DFT results

Compound & Space group & System & Theory & Remark & Result \\
\hline
chromium & #223 & vanadium substitutional (14-fold site), 1 in every 32 substituted & r2SCAN-L & - & ΔE_sub -0.12 eV \\
Ag₂GeTe₃ & #36 & - & r2SCAN & - & average volume per atom 31.4 Å³ per atom \\
SnCd₂GeP₄(100) surface & #82 & 11.6-Å-thick slab & PBEsol & - & E_vac − E_VBM 5.01 eV \\
Au2SiTe4 & I-42m & (101) surface, 10.4 Å film & PBEsol & - & electronic density of states near the Fermi level (within about 0.2 eV) 0.628 states/eV per atom \\
Bi₂SeS₃ & #8 & - & r2SCAN+D3(BJ) & doubtful & electron effective mass 0.39 m_e \\
Pt₅ScP & #123 & neutral Sc-site vacancy, supercell size: 28 atoms, reference: pure elements & r2SCAN-L & doubtful: it includes the strain energy of another functional's geometry & E_f 4.66 eV \\
Y₂Sb(010) surface & #62 & 8.6-Å-thick slab & r2SCAN & - & E_vac − EF 3.27 eV \\
BaLaAl2O6 & Fm-3m & neutral La vacancy, 40-atom cell & r2SCAN & - & electronic density of states near the Fermi level (within about 0.4 eV) 0.750 states/eV per atom \\
In₅TlS₆ & #11 & Ga dopant on a Tl site, 1 in every 4 substituted & r2SCAN & - & a-axis lattice constant 8.855 Å; unit-cell parameter b 3.939 Å; cell parameter along the c axis 17.68 Å; average distance from the dopant site to its 13 nearest neighbors 3.634 Å; relative variation of the volume per atom -0.437 % \\
Sc₂CS & #194 & Sb dopant on a S site, 1 in every 8 substituted & SevenNet-0 (machine-learned potential) & - & ΔE_sub 3.49 eV \\
AlCo₅MoTa & #38 & neutral interstitial H, 32-atom simulation cell & PBEsol & - & total spin moment per cell 0.064 Bohr magnetons; largest atomic spin magnetic moment 0.086 Bohr magnetons \\
Mg3RhPd2Ga3 & P-62m & Li substituting for Mg, 1 in 9 & TM & doubtful: it includes the strain energy of another functional's geometry & ΔE_sub 0.29 eV \\
RuMnScSi₂(100) surface & #119 & 5.8-Å-thick slab & r2SCAN & - & average nearest-neighbor distance 2.450 Å; geometric slab thickness excluding atomic radii 4.224 Å; min. internuclear distance 2.299 Å \\
Cu₂Ca₃ & #127 & - & rev-vdW-DF2 & - & electronic density of states near the Fermi level (within about 0.4 eV) 0.674 states/eV per atom \\
Al₃Ni₂Ru(101) surface & #123 & 5.6-Å-thick slab & HSE06 & - & electronic density of states near the Fermi level (within about 0.2 eV) 0.386 states/eV per atom \\
GaPdMg & #187 & neutral Pd-site vacancy, 36-atom simulation cell & PBEsol & - & electronic density of states near the Fermi level (within about 0.4 eV) 0.336 states/eV per atom \\